GdNbO4 (P2/c), (010) surface, 10.9 Å film; MACE-MPA-0+D3(BJ) (machine-learned potential); surface energy: 1.43 J/m^2
Ga$_2$MgTe$_4$ (I-42m), (1 0 1) surface plane, 10.7-Å-thick slab; HSE06 hybrid DFT; surface energy: 0.30 J/m^2
Al$_7$As$_2$P$_4$Sb (R3m); HSE06 hybrid DFT; theoretical maximum gap around the Fermi energy: 0.699 eV; theoretical occupied-unoccupied gap: 0.699 eV
Ag$_6$Ba$_2$In (P-3m1); HSE06 hybrid DFT; incompressibility: 42 GPa
Pd4Ni (I4/mmm), (101) surface, 8.1 Å film; MEAM (force field); surface energy: 1.70 J/m^2
Ag$_3$Al$_4$CuLa$_2$ (P-4m2), neutral La-on-Al antisite defect (site 1 of 3), 40-atom supercell, elemental reference states; GGA-PBEsol; ΔE$_f$: 1.13 eV
O$_6$Ru$_2$Sr (P-31m), (11-20) surface plane, 7.9-Å-thick slab; r2SCAN meta-GGA; surface energy: 0.85 J/m^2
γ-iron disilicide, (1 1 0) surface plane, 5.7-Å-thick slab; r2SCAN+rVV10; theoretical energy band gap: 0.00 eV [observed: bulk FeSi2 (β, orthorhombic, Cmce): band gap = 0.87 eV (298 K, direct)]